At the r²SCAN level, Ga and Gd co-doped wurtzite AlN (8.33% and 8.33% of cation sites, respectively) (zero stress, one Al40Ga4Gd4N48 special quasirandom structure (SQS)) shows a static dielectric constant in the c-plane, strain-clamped of 8.81 and a static relative permittivity εr along c at constant strain of 10.27.

According to rev-vdW-DF2 on r²SCAN+rVV10 geometries, single Hf adatom on a defect-free, free-standing h-BN monolayer (remark: the same calculation in r2SCAN+rVV10 missed its lab check) has an E_bind at the most favourable binding site, free-atom reference, positive when bound of 0.77 eV and an ETS − E_free atom for penetration through the sheet of 2.82 eV.

According to ωB97X-D3(BJ), gaseous ICN⁺ (doublet, cation of: cyanogen iodide) has a zero point energy (ZPE) of 0.201 eV.

At the transition-state theory on r²SCAN+rVV10 level, (cyclopentadienyl)tris(dimethylamido)hafnium adsorbed on a full inhibitor layer of acetylacetone (enol) (bound by Hacac → C5H7O2* + ½ H2; 2.5 per nm²) on Ru(0001) (clean surface) (in-plane cell area 1.57 nm²) (remark: not checked against measurements; with estimated vibrations) shows a kB T² d ln k_des/dT for molecular desorption at 250 °C of 0.92 eV, a lg(A/s⁻¹) for desorption of the undissociated molecule, T = 250 °C of 19.1, a log10 of the molecular desorption rate constant in s⁻¹ at 150 °C of 8.2, a log10 of the molecular desorption rate constant in s⁻¹ at 250 °C of 10.3 and a log10 of the molecular desorption rate constant in s⁻¹ at 350 °C of 11.7.

At the r²SCAN level, the 12 O atoms (those within 4 Å of the defect) at an O vacancy (charge +2; the missing O was bonded to 1 In and 3 Zn; nearest metals Zn at 2.0 Å, In at 2.3 Å, Zn at 2.4 Å, Zn at 2.5 Å and In at 3.6 Å) in a-In–Ga–Zn–O with cation ratio In:Ga:Zn = 5:1:6 (remark: not checked against measurements; a learned potential made the glass; without the cell's charged background, about 0.2 eV higher per unit of positive charge) shows a site-averaged initial-state O 1s CLBE shift relative to the same sites without the defect of 0.35 eV.

At the r²SCAN with half a core hole level, an O atom (neighbours In at 2.16 Å (which has 6 O), In at 2.19 Å (5 O), In at 2.21 Å (5 O), In at 2.41 Å (6 O); 1.77 Å from the defect) at an O vacancy (charge +2; the missing O was bonded to 3 In; nearest metals In at 1.7 Å, In at 2.3 Å, In at 2.4 Å, In at 3.1 Å and In at 3.3 Å) in a-In–Ga–Zn–O with cation ratio In:Ga:Zn = 10:1:1 (1 eV broadening, energies calibrated against the measured ZnO peak) (remark: such values missed their lab check; a learned potential made the glass; includes a lasting rearrangement of the glass) shows an O K-edge absorption onset at a cross section of 0.25 Mb of 531.11 eV, an O K-edge XAS intensity-weighted average energy (IWAE, 528–548 eV) of 537.99 eV, an E_peak (O K-edge XAS, peak 1 of 3) of 533.3 eV, an energy of the 2nd of 3 peaks in the O K-edge XANES of 535.9 eV and an energy of the 3rd of 3 peaks in the O K-edge XAS spectrum of 538.1 eV.

According to transition-state theory on r²SCAN+rVV10, the reaction O-H* + MoF6 → O-MoF5* + HF on β-Si3N4(0001) surface terminated with 6.0 OH nm⁻² and 6.0 NH nm⁻² (1.50 nm² supercell, gas pressure 10 Pa) (remark: this method missed its lab check on sticking probabilities; the slab has a lower form) has a base-10 logarithm of the reverse rate coefficient in s⁻¹ at 250 °C of 5.3 and a log10 of the reaction probability per impingement at T = 250 °C of -7.3.

At the optB88-vdW//r²SCAN+rVV10 level, (2,4-dimethylpentadienyl)(ethylcyclopentadienyl)ruthenium adsorbed on a full inhibitor layer of (dimethylamino)trimethylsilane (bound by SiMe3(NMe2) + H* → SiC3H9* + C2H7N; 0.7 per nm²) on methylated amorphous SiO2 as a model for SiOCH, with 2.8 Si–CH3 nm⁻² and 1.4 OH nm⁻² (in-plane cell area 1.45 nm²) (remark: not checked against measurements; one patch of a glass that a learned potential made; the slab may have a lower form) shows an E_ads of the molecule (negative = bound) of -0.92 eV.